Formula & Space group & System & Functional & Remark & Result \\
\hline
SnSe2 & P63/mmc & - & SG4 & - & density of states within about 0.2 eV of the Fermi level 0.414 states/eV per atom \\
rhombohedral TiCuB & R3m, no. 160 & - & LAK & - & density of states within about 0.2 eV of the Fermi level 0.495 states/eV per atom \\
V5Fe & Cmmm & - & WC & - & density of states within about 0.2 eV of the Fermi level 1.020 states/eV per atom \\
trigonal La3In2Ga & P-3m1, no. 164 & (11-20) in-plane biaxial strain of -0.8% & HISS+SOC & - & density of states within about 0.2 eV of the Fermi level 0.323 states/eV per atom \\
tetragonal NpAu2Sn2 & I4/mmm, no. 139 & - & PBEsol+SOC & not the ground state & density of states within about 0.2 eV of the Fermi level 1.651 states/eV per atom; largest spin moment on one atom 3.682 μB; largest orbital moment on one atom, in size 4.125 μB \\
cubic tricopper arsenide & Pm-3n, no. 223 & - & r2SCAN meta-GGA & doubtful & density of states within about 0.2 eV of the Fermi level 0.212 states/eV per atom \\
trigonal TiIrCuAl5 & P3m1, no. 156 & (0001) in-plane biaxial strain of +1% & MVS & - & density of states within about 0.2 eV of the Fermi level 0.453 states/eV per atom \\
NaAu3GeTe4 & P-43m & - & HSE06 hybrid DFT & doubtful & density of states within about 0.2 eV of the Fermi level 0.597 states/eV per atom \\
RhCu7 & P-6m2 & - & DFT-LDA & - & density of states within about 0.2 eV of the Fermi level 0.409 states/eV per atom \\
CaIn2Sb & P4/mmm & - & LAK & - & density of states within about 0.2 eV of the Fermi level 0.399 states/eV per atom \\
orthorhombic CoPt3Ni2Si3 & Imm2, no. 44 & uniaxial strain ε = +1.5% along [001] & v2-sregTM & - & density of states within about 0.2 eV of the Fermi level 0.680 states/eV per atom \\
Pt2Li3 & I4/mmm & - & DFT-LDA & - & density of states within about 0.2 eV of the Fermi level 0.399 states/eV per atom \\
tetragonal LuMn2Sn2 & I4/mmm, no. 139 & (100) in-plane biaxial strain of -4.5% & DFT (PBEsol) & not the ground state & density of states within about 0.2 eV of the Fermi level 1.051 states/eV per atom; largest spin moment on one atom 2.909 μB; energy relative to the unstrained cell 21.42 meV/atom; mean in-plane stress, positive in tension -3.798 GPa \\
monoclinic Mn5Fe & Cm, no. 8 & (100) in-plane biaxial strain of +0.8% & HSE06 hybrid DFT & - & density of states within about 0.2 eV of the Fermi level 0.500 states/eV per atom; energy relative to the unstrained cell 1.810 meV/atom; mean in-plane stress, positive in tension 3.593 GPa \\
orthorhombic Ti3Rh & Cmcm, no. 63 & - & HSE06 hybrid DFT & - & density of states within about 0.2 eV of the Fermi level 0.402 states/eV per atom; shear modulus (Hill average) 79.20 GPa; Young's modulus (Hill average) 203.9 GPa; Poisson's ratio (Hill average) 0.287; longitudinal speed of sound in a polycrystal 6.356 km/s; transverse speed of sound in a polycrystal 3.471 km/s \\
cubic La6C2InSb & Fm-3m, no. 225 & - & mBEEF & - & density of states within about 0.2 eV of the Fermi level 0.471 states/eV per atom \\